Simulation summary

formula, symmetry, theory, mean distance between the iodine site and the 3 closest atoms [angstrom]
I4PbSn, #12, rev-vdW-DF2, 3.227
CdI4Sn, #12, rev-vdW-DF2, 3.108
ordered Cd0.5Hg0.5I2, #12, PBE+D3(BJ), 3.019